Relaxed structures from a DFT study of these cases:
- an O vacancy with added H near the interface of monoclinic HfO2(001) on amorphous SiO2
- an O vacancy near the interface of monoclinic HfO2(001) on amorphous SiO2

They can include metastable forms and reference structures, such as a clean host or a free molecule. Learned potentials proposed many of the starting structures, and made any amorphous part.

A periodic cell (HHf50O177Si39, charge +3), relaxed in HSE06:
267
Lattice="11.4649 0 0 0.1224 11.5557 0 0 0 26.6217" pbc="T T T"
O 0.527 4.081 0.048
O 10.474 1.837 0.114
O 2.88 8.657 0.087
O 7.963 8.847 0.127
O 3.431 11.334 0.096
O 1.203 6.746 0.231
O 6.145 4.167 0.32
O 2.781 2.304 0.524
O 9.641 5.297 0.535
O 0.591 9.311 0.509
O 7.44 0.283 0.642
O 5.493 7.076 0.696
Hf 5.677 11.415 0.672
Hf 3.59 6.806 0.874
Hf 10.008 9.017 0.957
Hf 0.775 2.238 1.202
Hf 7.758 4.501 1.231
Hf 9.124 0.773 1.398
Hf 4.694 3.213 1.355
Hf 2.388 10.111 1.531
Hf 0.139 5.584 1.558
Hf 6.84 8.01 1.669
O 1.174 0.317 1.794
O 8.29 2.685 1.837
O 3.627 4.958 1.782
O 10.636 7.354 2.019
O 5.934 9.776 1.983
O 5.457 1.496 2.377
O 10.115 10.697 2.434
O 0.912 3.781 2.543
O 7.752 6.181 2.473
O 3.279 8.371 2.578
O 10.808 1.752 2.745
O 6.31 4.06 2.833
O 8.622 8.666 2.759
O 3.865 10.974 2.75
O 1.633 6.274 2.871
O 3.513 2.878 3.205
O 10.32 5.102 3.229
O 8.085 0.513 3.326
O 1.242 9.744 3.286
O 5.838 7.552 3.454
Hf 7.15 2.312 3.627
Hf 0.312 11.553 3.641
Hf 2.621 4.643 3.682
Hf 9.519 6.949 3.676
Hf 4.822 9.342 3.724
Hf 3.92 1.08 3.974
Hf 10.873 3.348 4.139
Hf 1.771 7.94 4.114
Hf 8.646 10.271 4.122
Hf 6.314 5.707 4.156
O 1.921 0.808 4.408
O 8.862 3.005 4.513
O 4.341 5.377 4.538
O 11.228 7.569 4.582
O 6.642 9.858 4.672
O 5.85 1.316 5.021
O 1.307 3.638 5.11
O 8.231 5.874 5.133
O 10.505 10.531 5.079
O 3.652 8.252 5.183
O 4.326 10.766 5.302
O 11.149 1.439 5.353
O 6.602 3.768 5.396
O 2.08 6.082 5.445
O 8.94 8.334 5.415
O 3.611 2.072 5.891
O 1.379 8.986 5.937
O 10.501 4.362 5.969
O 8.242 11.216 6.019
O 5.999 6.734 6.065
Hf 6.208 11.202 6.152
Hf 1.602 1.746 6.271
Hf 8.499 3.976 6.322
Hf 10.873 8.605 6.333
Hf 3.933 6.366 6.37
Hf 9.915 0.387 6.73
Hf 5.294 2.821 6.738
Hf 3.119 9.651 6.727
Hf 0.777 5.052 6.785
Hf 7.842 7.165 6.75
O 8.966 2.184 7.139
O 2.23 11.46 7.071
O 4.404 4.582 7.195
O 11.312 6.85 7.255
O 6.191 1.098 7.678
O 1.66 3.356 7.721
O 10.912 10.245 7.688
O 8.598 5.604 7.767
O 4.046 7.947 7.805
O 5.096 10.342 7.812
O 0.126 1.264 7.945
O 7.041 3.627 8.013
O 9.332 8.177 8.016
O 2.447 5.927 8.066
O 2.077 9.295 8.527
O 8.858 0.063 8.561
O 4.262 2.439 8.551
O 11.17 4.7 8.634
O 6.743 7.139 8.65
Hf 7.941 1.879 8.917
H 7.336 10.637 8.934
Hf 1.143 11.122 8.88
Hf 3.303 4.219 9.006
Hf 10.251 6.484 9.081
Hf 5.51 8.662 9.067
Hf 4.71 0.62 9.29
O 7.358 9.745 9.314
Hf 0.175 2.881 9.387
Hf 9.546 9.775 9.368
Hf 7.079 5.194 9.475
Hf 2.44 7.528 9.506
O 2.764 0.208 9.677
O 9.645 2.438 9.874
O 5.089 4.903 9.876
O 0.521 7.087 9.967
O 11.341 10.133 10.227
O 6.611 0.799 10.259
O 2.028 3.159 10.322
O 8.954 5.397 10.403
O 4.397 7.698 10.446
O 0.494 0.976 10.539
O 7.338 3.286 10.538
O 5.16 10.181 10.528
O 2.835 5.58 10.679
O 9.713 7.96 10.681
O 4.353 1.606 11.043
O 8.973 10.858 11.106
O 2.131 8.805 11.163
O 11.25 3.852 11.257
Hf 2.331 1.19 11.549
O 6.702 6.037 11.512
Hf 9.228 3.614 11.614
Hf 7.039 10.518 11.621
Hf 4.694 5.849 11.713
Hf 6.143 2.196 11.828
Hf 0.133 8.235 11.775
Hf 10.756 11.528 11.846
O 7.357 8.666 11.971
Hf 3.874 9.436 11.979
Hf 1.545 4.563 12.086
Hf 8.391 7.013 12.344
O 3.09 11.134 12.356
O 5.001 3.826 12.522
O 1.464 6.836 12.62
O 10.967 9.824 12.71
O 9.644 1.645 12.792
O 7.245 0.657 12.88
O 2.55 2.852 12.859
O 4.017 7.638 13.025
O 0.729 0.614 13.106
O 7.625 3.051 13.053
O 9.293 4.97 13.078
O 10.466 7.051 13.133
O 5.517 10.489 13.116
O 3.264 5.341 13.326
O 4.793 1.562 13.585
Si 3.994 3.059 13.591
O 0.409 4.739 13.649
Si 2.713 6.845 13.649
Si 8.272 1.696 13.683
Si 10.546 5.577 13.945
O 1.611 9.804 14.247
Si 5.059 0.031 14.28
O 8.034 7.086 14.275
Si 0.867 11.282 14.464
O 10.821 11.057 15.039
O 3.883 3.447 15.096
O 2.297 7.408 15.097
O 3.96 10.982 15.088
O 8.222 1.68 15.292
O 6.168 0.276 15.395
O 10.364 5.398 15.528
O 8.958 9.187 15.503
Si 1.6 8.807 15.553
O 1.581 0.43 15.664
Si 8.215 7.748 15.74
O 11.51 8.671 15.927
Si 10.35 9.82 16.003
Si 6.907 1.407 16.277
Si 2.927 11.13 16.318
O 6.024 2.766 16.434
O 6.758 7.912 16.377
Si 4.618 3.59 16.527
O 4.758 5.177 16.742
O 2.424 9.622 16.689
O 9.033 6.956 16.912
Si 10.238 5.889 17.074
O 0.152 6.588 17.54
O 10.224 10.361 17.492
O 3.445 0.35 17.553
O 3.566 2.987 17.569
O 4.578 7.721 17.631
O 7.197 0.792 17.729
Si 6.083 8.331 17.776
Si 4.196 6.165 17.912
O 6.32 9.915 17.876
O 2.617 6.018 18.095
O 9.983 4.734 18.213
Si 3.091 1.697 18.402
O 1.514 1.693 18.692
Si 7.028 11.083 18.743
Si 1.199 6.386 18.756
Si 10.063 10.602 19.074
O 4.982 5.662 19.227
O 6.668 7.68 19.151
O 10.741 0.386 19.446
O 8.469 10.693 19.378
O 1.33 7.73 19.62
O 3.979 1.711 19.726
Si 10.704 4.398 19.669
O 0.646 5.196 19.69
Si 0.386 1.48 19.844
O 11.021 2.85 19.945
O 10.75 9.388 19.896
O 5.944 11.37 19.897
Si 6.149 6.428 20.032
O 7.383 5.448 20.32
Si 0.723 8.926 20.49
O 1.812 10.134 20.467
Si 4.818 0.767 20.72
O 9.8 4.866 20.927
O 1.179 1.017 21.202
O 5.84 1.691 21.547
Si 8.332 5.005 21.547
O 5.465 6.819 21.46
Si 2.183 11.249 21.594
O 3.79 11.542 21.589
O 5.242 4.186 21.985
O 0.524 8.49 22.046
O 7.762 3.584 22.146
Si 6.265 2.992 22.371
Si 5.04 5.695 22.538
O 8.295 6.173 22.701
O 1.681 10.624 23.033
O 3.542 5.793 23.079
Si 0.731 9.335 23.401
O 5.982 5.849 23.849
O 6.071 2.487 23.916
Si 7.387 6.592 23.984
O 10.765 9.791 23.995
O 10.124 0.692 24.343
O 7.132 8.158 24.275
O 11.21 2.986 24.419
O 1.711 4.654 24.361
Si 3.222 5.152 24.528
O 8.263 10.425 24.529
O 3.529 1.431 24.589
O 1.331 8.404 24.59
O 10.718 5.506 24.766
Si 9.797 10.763 24.81
Si 4.812 2.426 24.89
O 4.135 3.88 24.974
Si 0.329 4.353 25.05
Si 11.074 1.618 25.207
O 8.136 6.016 25.32
Si 7.277 9.399 25.303
O 1.116 1.112 25.709
O 3.447 6.212 25.677
Si 9.677 6.202 25.771
O 5.942 10.159 25.776
Si 2.76 1.107 25.973
O 10.149 7.702 26.037
Si 1.382 8.218 26.177
O 5.203 1.823 26.376
O 9.958 10.775 26.444

A periodic cell (HHf50O177Si39, charge +3), relaxed in HSE06:
267
Lattice="11.4649 0 0 0.1224 11.5557 0 0 0 26.6217" pbc="T T T"
O 0.524 4.076 0.042
O 10.468 1.833 0.098
O 2.867 8.649 0.084
O 7.95 8.83 0.149
O 3.42 11.323 0.076
O 1.191 6.738 0.223
O 6.128 4.149 0.289
O 2.771 2.291 0.509
O 9.656 5.284 0.54
O 0.579 9.302 0.499
O 7.433 0.273 0.623
Hf 5.671 11.411 0.657
O 5.467 7.058 0.768
Hf 3.556 6.796 0.891
Hf 10.001 9.006 0.96
Hf 0.765 2.238 1.19
Hf 7.756 4.484 1.171
Hf 4.676 3.196 1.327
Hf 9.126 0.754 1.371
Hf 2.374 10.115 1.512
Hf 0.138 5.578 1.561
Hf 6.833 8.005 1.698
O 1.158 0.315 1.774
O 8.283 2.673 1.798
O 3.624 4.943 1.779
O 10.627 7.345 2.018
O 5.931 9.777 1.986
O 5.449 1.484 2.356
O 10.107 10.681 2.42
O 0.912 3.779 2.538
O 7.73 6.14 2.453
O 3.285 8.388 2.573
O 10.796 1.75 2.73
O 3.851 10.995 2.729
O 6.296 4.021 2.786
O 8.616 8.643 2.775
O 1.658 6.281 2.852
O 3.525 2.89 3.199
O 10.326 5.107 3.238
O 8.082 0.496 3.299
O 1.241 9.752 3.273
O 5.872 7.561 3.533
Hf 0.188 0.006 3.635
Hf 7.157 2.273 3.593
Hf 2.63 4.647 3.686
Hf 9.526 6.946 3.695
Hf 4.798 9.393 3.704
Hf 3.918 1.093 3.978
Hf 10.873 3.342 4.136
Hf 6.331 5.591 4.081
Hf 1.771 7.957 4.106
Hf 8.648 10.261 4.127
O 1.918 0.822 4.392
O 8.84 3.015 4.487
O 4.354 5.415 4.551
O 11.233 7.581 4.568
O 6.632 9.851 4.679
O 5.86 1.335 5.011
O 1.301 3.656 5.1
O 8.166 5.899 5.138
O 10.508 10.543 5.056
H 5.913 7.619 5.22
O 3.66 8.27 5.175
O 11.15 1.455 5.339
O 4.33 10.795 5.286
O 6.579 3.823 5.372
O 2.06 6.098 5.44
O 8.965 8.339 5.428
O 3.608 2.101 5.877
O 1.393 8.988 5.923
O 10.483 4.364 5.954
O 5.971 7.035 6.012
O 8.244 11.225 5.994
Hf 6.22 11.216 6.166
Hf 1.6 1.751 6.277
Hf 8.491 3.97 6.317
Hf 10.897 8.625 6.345
Hf 3.839 6.393 6.407
Hf 9.918 0.394 6.726
Hf 5.286 2.844 6.741
Hf 3.126 9.667 6.744
Hf 0.749 5.053 6.795
Hf 7.933 7.177 6.827
O 8.949 2.186 7.113
O 2.224 11.469 7.056
O 4.455 4.65 7.195
O 11.297 6.859 7.249
O 6.169 1.127 7.657
O 1.661 3.363 7.705
O 10.898 10.257 7.656
O 8.647 5.586 7.755
O 4.014 7.953 7.813
O 5.115 10.33 7.785
O 0.12 1.274 7.932
O 7.042 3.64 7.991
O 2.433 5.928 8.045
O 9.322 8.177 8.032
O 8.858 0.086 8.536
O 4.257 2.466 8.532
O 6.705 7.07 8.548
O 2.053 9.312 8.512
O 11.182 4.71 8.632
Hf 7.927 1.871 8.917
Hf 1.108 11.12 8.887
Hf 3.312 4.237 9.012
Hf 10.27 6.497 9.124
Hf 5.595 8.722 9.087
Hf 4.714 0.624 9.292
Hf 0.173 2.887 9.388
Hf 9.396 9.828 9.384
Hf 7.087 5.191 9.484
Hf 2.475 7.561 9.511
O 2.747 0.235 9.649
O 7.363 9.55 9.586
O 9.644 2.447 9.853
O 5.098 4.899 9.887
O 0.546 7.088 9.958
O 6.594 0.838 10.244
O 11.28 10.15 10.203
O 2.033 3.188 10.308
O 8.967 5.372 10.378
O 4.438 7.726 10.443
O 0.492 0.992 10.533
O 7.339 3.297 10.53
O 5.104 10.226 10.51
O 2.852 5.61 10.664
O 9.717 7.922 10.721
O 4.337 1.628 11.026
O 2.127 8.822 11.139
O 8.969 10.916 11.124
O 11.258 3.855 11.254
Hf 2.329 1.215 11.536
O 6.719 6.098 11.491
Hf 9.23 3.611 11.61
Hf 7.051 10.476 11.581
Hf 4.709 5.877 11.706
Hf 6.139 2.196 11.82
Hf 0.12 8.237 11.768
Hf 10.765 11.529 11.84
Hf 3.864 9.466 11.976
Hf 1.548 4.588 12.079
O 7.448 8.727 12.246
O 3.047 11.151 12.34
Hf 8.405 7.031 12.417
O 5.011 3.85 12.512
O 1.47 6.845 12.602
O 10.982 9.827 12.705
O 9.64 1.652 12.775
O 2.554 2.878 12.846
O 7.228 0.664 12.857
O 7.625 3.058 13.04
O 4.013 7.659 13.014
O 0.713 0.63 13.12
O 9.326 4.961 13.073
O 5.48 10.515 13.078
O 10.48 7.061 13.179
O 3.275 5.357 13.313
O 4.79 1.586 13.57
Si 3.998 3.09 13.578
Si 2.716 6.859 13.637
Si 8.262 1.692 13.659
O 0.432 4.753 13.655
Si 10.559 5.573 13.963
O 1.609 9.808 14.249
Si 5.054 0.049 14.252
O 8.066 6.98 14.355
Si 0.852 11.282 14.466
O 10.807 11.036 15.038
O 3.889 3.47 15.088
O 2.302 7.409 15.089
O 3.944 11.023 15.064
O 8.219 1.674 15.27
O 6.162 0.272 15.376
O 10.372 5.368 15.545
O 8.973 9.136 15.527
Si 1.613 8.81 15.554
O 1.556 0.422 15.681
Si 8.238 7.698 15.789
O 11.531 8.669 15.956
Si 10.354 9.801 16.01
Si 6.907 1.399 16.255
Si 2.926 11.138 16.307
O 6.024 2.757 16.423
O 6.779 7.871 16.419
Si 4.625 3.59 16.52
O 2.457 9.62 16.678
O 4.778 5.172 16.758
O 9.062 6.926 16.97
Si 10.262 5.854 17.093
O 3.446 0.352 17.547
O 0.188 6.542 17.541
O 10.221 10.361 17.493
O 3.569 2.985 17.56
O 7.205 0.785 17.708
O 4.589 7.715 17.657
Si 6.094 8.326 17.797
Si 4.221 6.154 17.933
O 6.333 9.91 17.867
O 2.645 5.995 18.132
O 10.009 4.704 18.239
Si 3.094 1.698 18.395
O 1.518 1.697 18.697
Si 7.037 11.084 18.729
Si 1.22 6.364 18.77
Si 10.067 10.602 19.073
O 5.018 5.657 19.244
O 6.675 7.701 19.188
O 10.752 0.381 19.449
O 8.474 10.702 19.379
O 1.331 7.721 19.618
O 3.98 1.71 19.723
Si 10.724 4.385 19.697
O 0.664 5.186 19.72
Si 0.398 1.471 19.851
O 10.752 9.386 19.895
O 5.948 11.37 19.88
O 11.037 2.839 19.984
Si 6.169 6.437 20.054
O 7.41 5.466 20.347
Si 0.724 8.918 20.482
O 1.819 10.12 20.465
Si 4.822 0.76 20.707
O 9.818 4.856 20.956
O 1.193 1.002 21.207
O 5.845 1.682 21.54
O 5.478 6.815 21.484
Si 8.349 4.996 21.568
Si 2.196 11.233 21.589
O 3.803 11.527 21.581
O 5.24 4.176 21.979
O 0.521 8.482 22.04
O 7.763 3.574 22.15
Si 6.265 2.983 22.361
Si 5.042 5.681 22.544
O 8.311 6.145 22.744
O 1.695 10.608 23.03
O 3.546 5.789 23.087
Si 0.734 9.327 23.392
O 6.062 2.48 23.908
O 5.982 5.811 23.863
Si 7.382 6.555 24.012
O 10.773 9.79 23.992
O 10.104 0.686 24.338
O 7.127 8.119 24.306
O 11.213 2.98 24.407
O 1.704 4.669 24.362
Si 3.22 5.15 24.534
O 8.26 10.389 24.531
O 3.516 1.42 24.57
O 1.325 8.388 24.582
O 10.702 5.494 24.761
Si 9.791 10.75 24.802
Si 4.799 2.414 24.873
O 4.116 3.863 24.976
Si 0.323 4.348 25.043
Si 11.066 1.61 25.19
Si 7.271 9.373 25.314
O 8.12 5.978 25.362
O 1.105 1.098 25.691
O 3.457 6.201 25.69
Si 9.675 6.19 25.776
O 5.936 10.136 25.777
Si 2.747 1.095 25.953
O 10.131 7.694 26.031
Si 1.373 8.21 26.168
O 5.191 1.802 26.357
O 9.95 10.766 26.438

A periodic cell (HHf50O177Si39, charge +2, net moment 1 μB), relaxed in HSE06:
267
Lattice="11.4649 0 0 0.1224 11.5557 0 0 0 26.6217" pbc="T T T"
O 10.477 1.834 0.118
O 0.523 4.08 0.054
O 2.874 8.651 0.089
O 7.946 8.838 0.118
O 3.434 11.329 0.099
O 1.189 6.741 0.227
O 6.147 4.156 0.324
O 2.778 2.3 0.528
O 9.63 5.295 0.532
O 0.585 9.307 0.514
O 7.441 0.267 0.645
O 5.471 7.043 0.725
Hf 5.678 11.404 0.668
Hf 3.565 6.793 0.901
Hf 9.998 9.013 0.966
Hf 0.774 2.235 1.213
Hf 7.754 4.491 1.247
Hf 9.12 0.777 1.409
Hf 4.704 3.201 1.377
Hf 2.388 10.104 1.54
Hf 0.125 5.585 1.571
Hf 6.825 7.999 1.67
O 1.176 0.314 1.793
O 8.292 2.68 1.842
O 3.615 4.932 1.776
O 5.88 9.748 1.934
O 10.624 7.352 2.02
O 5.458 1.475 2.387
O 10.117 10.691 2.428
O 0.9 3.779 2.547
O 7.742 6.173 2.474
O 3.271 8.361 2.571
O 10.809 1.748 2.748
O 8.611 8.666 2.745
O 6.302 4.04 2.839
O 3.85 10.966 2.772
O 1.64 6.269 2.853
O 3.518 2.863 3.22
O 10.311 5.107 3.232
O 8.113 0.532 3.318
O 1.238 9.739 3.282
O 5.853 7.561 3.474
Hf 0.319 11.553 3.649
Hf 7.145 2.298 3.661
Hf 2.612 4.63 3.685
Hf 9.493 6.954 3.695
Hf 4.817 9.337 3.729
Hf 3.939 1.064 4
Hf 10.857 3.351 4.148
Hf 1.758 7.933 4.117
Hf 8.655 10.28 4.116
Hf 6.308 5.698 4.169
O 1.924 0.799 4.413
O 8.852 3.027 4.52
O 4.323 5.378 4.515
O 11.213 7.565 4.581
O 6.644 9.939 4.562
O 5.86 1.284 5.048
O 1.299 3.634 5.11
O 8.208 5.91 5.134
O 10.522 10.54 5.078
O 3.633 8.244 5.167
O 4.34 10.734 5.324
O 11.146 1.452 5.351
O 6.596 3.762 5.395
O 2.061 6.075 5.43
O 8.931 8.365 5.405
O 3.606 2.057 5.898
O 1.362 8.98 5.931
O 10.493 4.38 5.966
O 8.258 11.244 5.989
O 5.964 6.657 6.073
Hf 6.229 11.096 6.208
Hf 1.596 1.748 6.273
Hf 8.484 4.031 6.334
Hf 10.853 8.612 6.334
Hf 3.921 6.352 6.365
Hf 9.907 0.404 6.726
Hf 5.305 2.784 6.732
Hf 3.1 9.651 6.723
Hf 0.77 5.057 6.786
Hf 7.749 7.281 6.785
O 8.972 2.214 7.138
O 2.191 11.456 7.056
O 4.381 4.551 7.17
O 11.315 6.855 7.251
O 6.214 1.076 7.678
O 1.656 3.358 7.721
O 10.906 10.261 7.687
O 8.57 5.65 7.78
O 4.026 7.958 7.774
O 0.12 1.277 7.949
O 4.959 10.447 7.87
O 7.037 3.633 8.008
O 9.35 8.197 8.025
O 2.451 5.924 8.053
O 4.274 2.431 8.548
O 2.059 9.301 8.522
O 8.846 0.067 8.554
O 11.157 4.702 8.629
O 6.735 7.109 8.717
Hf 7.939 1.891 8.909
Hf 1.141 11.13 8.875
Hf 3.314 4.213 8.991
Hf 5.545 8.706 8.973
H 7.386 10.643 8.978
Hf 10.242 6.495 9.067
Hf 4.715 0.608 9.284
Hf 0.175 2.887 9.384
O 7.375 9.775 9.417
Hf 9.556 9.787 9.368
Hf 7.094 5.203 9.466
Hf 2.458 7.535 9.484
O 2.753 0.231 9.671
O 9.649 2.44 9.877
O 5.095 4.897 9.865
O 0.525 7.093 9.951
O 11.349 10.136 10.229
O 6.614 0.813 10.26
O 2.032 3.164 10.317
O 8.964 5.405 10.42
O 4.415 7.706 10.399
O 0.491 0.985 10.546
O 7.348 3.288 10.538
O 5.173 10.185 10.513
O 2.835 5.585 10.661
O 9.713 7.966 10.682
O 4.351 1.605 11.056
O 2.137 8.803 11.145
O 8.992 10.88 11.119
O 11.256 3.86 11.257
Hf 2.338 1.194 11.544
O 6.709 6.046 11.522
Hf 9.231 3.619 11.608
Hf 7.053 10.515 11.616
Hf 4.703 5.872 11.676
Hf 6.144 2.201 11.816
Hf 0.142 8.237 11.754
Hf 3.885 9.437 11.936
Hf 10.769 11.533 11.852
O 7.4 8.685 12.041
Hf 1.556 4.57 12.066
Hf 8.403 7.009 12.341
O 3.075 11.124 12.339
O 5.008 3.835 12.51
O 1.471 6.848 12.609
O 10.995 9.825 12.712
O 9.649 1.647 12.801
O 7.242 0.661 12.88
O 2.554 2.863 12.854
O 4.026 7.654 13.002
O 0.731 0.628 13.127
O 7.626 3.055 13.052
O 9.314 4.954 13.091
O 10.476 7.048 13.128
O 5.506 10.498 13.102
O 3.279 5.355 13.306
O 4.795 1.574 13.591
Si 4 3.075 13.575
O 0.437 4.749 13.648
Si 2.726 6.856 13.627
Si 8.27 1.7 13.675
Si 10.567 5.576 13.938
Si 5.056 0.038 14.264
O 8.05 7.054 14.287
O 1.619 9.815 14.258
Si 0.866 11.285 14.471
O 10.82 11.048 15.049
O 3.887 3.465 15.083
O 2.317 7.412 15.083
O 3.955 11.004 15.084
O 8.218 1.68 15.287
O 6.164 0.265 15.39
O 10.391 5.401 15.527
Si 1.616 8.806 15.548
O 8.97 9.165 15.518
O 1.569 0.425 15.689
Si 8.223 7.725 15.742
O 11.528 8.662 15.934
Si 10.362 9.804 16.005
Si 6.904 1.398 16.264
Si 2.928 11.128 16.316
O 6.018 2.755 16.434
O 6.767 7.899 16.383
Si 4.616 3.586 16.514
O 4.763 5.17 16.749
O 2.443 9.614 16.689
O 9.033 6.933 16.924
Si 10.248 5.878 17.071
O 10.236 10.344 17.497
O 3.447 0.341 17.56
O 3.559 2.98 17.554
O 0.152 6.586 17.554
O 4.582 7.714 17.635
O 7.2 0.785 17.718
Si 6.089 8.322 17.776
Si 4.198 6.159 17.914
O 6.324 9.906 17.879
O 2.618 6.013 18.101
O 9.998 4.718 18.209
Si 3.094 1.693 18.396
O 1.518 1.691 18.696
Si 7.033 11.081 18.736
Si 1.202 6.382 18.763
Si 10.069 10.595 19.074
O 4.979 5.657 19.232
O 6.668 7.674 19.157
O 10.746 0.382 19.447
O 8.474 10.692 19.374
O 1.336 7.725 19.628
O 3.985 1.717 19.719
Si 10.708 4.391 19.67
O 0.65 5.191 19.7
Si 0.391 1.475 19.846
O 10.754 9.386 19.906
O 5.951 11.374 19.891
O 11.027 2.844 19.953
Si 6.146 6.422 20.035
O 7.379 5.439 20.317
Si 0.728 8.923 20.495
O 1.817 10.131 20.466
Si 4.824 0.771 20.713
O 9.795 4.859 20.922
O 1.184 1.011 21.204
O 5.843 1.695 21.543
Si 8.329 5.003 21.546
O 5.462 6.814 21.462
Si 2.191 11.245 21.594
O 3.797 11.542 21.58
O 5.236 4.184 21.987
O 0.535 8.486 22.05
O 7.758 3.586 22.151
Si 6.26 2.992 22.378
Si 5.035 5.693 22.545
O 8.293 6.179 22.688
O 1.695 10.617 23.031
O 3.54 5.8 23.087
Si 0.737 9.334 23.406
O 5.988 5.845 23.846
O 6.065 2.482 23.917
Si 7.389 6.597 23.978
O 10.771 9.799 23.982
O 10.126 0.692 24.346
O 7.125 8.161 24.26
O 11.215 2.983 24.424
O 1.707 4.657 24.364
Si 3.218 5.157 24.54
O 8.271 10.416 24.517
O 3.527 1.431 24.596
O 1.329 8.403 24.594
O 10.714 5.502 24.767
Si 9.801 10.761 24.811
Si 4.808 2.428 24.9
O 4.136 3.883 24.962
Si 0.328 4.352 25.06
Si 11.077 1.614 25.214
O 8.138 6.02 25.306
Si 7.275 9.4 25.295
O 1.118 1.1 25.705
O 3.441 6.214 25.688
O 5.943 10.175 25.744
Si 9.675 6.202 25.773
Si 2.76 1.103 25.982
O 10.142 7.704 26.032
Si 1.376 8.215 26.185
O 5.202 1.822 26.381
O 9.959 10.766 26.44
